triclinic TaPCl10 (P-1, no. 2) / r2SCAN+rVV10 / splitting of the top two valence bands 0.00 eV